{"formula": "Si(100)-(2×1), with one NH2 and one H on each dimer, and every NH2 on the same side of the row", "case": "etch step (*Si)2(*SiH)Si(NH2) + H2O(g) + H2O(g) → (*Si)2(*SiH)Si(OH) + H2O(g) + NH3(g) (H2O replacing NH2, with a second H2O as the proton's relay), 1.18 nm² cell", "xc": "HSE06-D3(BJ)//r2SCAN+rVV10", "remark": "its k-points omit Γ, so the gap may be too wide", "calculated gap of the thin slab with its surface states (before the step) [eV]": 1.96, "highest occupied level of the slab (before the step, relative to vacuum) [eV]": -4.84, "lowest unoccupied level of the slab (before the step, relative to vacuum) [eV]": -2.87, "calculated gap of the thin slab with its surface states (after the step, with any gaseous product gone) [eV]": 1.99, "highest occupied level of the slab (after the step, with any gaseous product gone, relative to vacuum) [eV]": -4.83, "lowest unoccupied level of the slab (after the step, with any gaseous product gone, relative to vacuum) [eV]": -2.84}
{"formula": "hydroxylated (101) face of α-cristobalite (SiO₂) bearing 4.9 Q³ silanols per nm²", "case": "etch step (*O)3Si(CH3) + HF(g) + H2O(g) → (*O)2SiF(CH3) + *OH + H2O(g) (HF breaking the Si-O back bond, with H2O as the proton's relay), A_cell = 1.63 nm²", "xc": "r2SCAN+rVV10", "calculated gap of the thin slab with its surface states (before the step) [eV]": 6.63, "calculated gap of the thin slab with its surface states (after the step, with any gaseous product gone) [eV]": 6.33}